First-principles data

With r²SCAN+rVV10, we obtain for MoF6 adsorbed on chlorinated monoclinic HfO<sub>2</sub>(-111) surface with 2.3 terminal and 6.9 bridging Cl atoms per nm² (in-plane cell area 1.31 nm²) (remark: includes the strain of a crowded layer) a shortest F–Cl distance between the molecule and the surface (F in the molecule, Cl in the surface) of 3.04 angstrom and an adsorbate net charge from Bader analysis of -0.03 e.